DFT results

At the MACE-MPA-0 (machine-learned potential) level, Hf2Nb2MoC5 (space group R-3m) shows a mean atomic volume of 12 Å³ per atom.